Simulation summary

- clean (001)-oriented monoclinic HfO<sub>2</sub> surface, surface Hf atom (bonded to 5 O and H; 0.8 Å below the adsorbate-free surface's top heavy atom; one of 2 alike) beside reacted trisilylamine (split into H8NSi3 (on Hf and O) and H (on Hf)), surface coverage 0.95 nm⁻²: r2SCAN ΔSCF on r2SCAN+rVV10 geometries (remark: its lab check passed, but had no case like this; the surface is metastable, as it has a lower form; its calibration, in a metal, may not carry over; other products may be lower; less sure for a transition metal in a compound) Hf 4f7/2 core-level binding energy (CLBE, from the surface's pre-adsorption vacuum level, aligned to one measured peak) 22.12 eV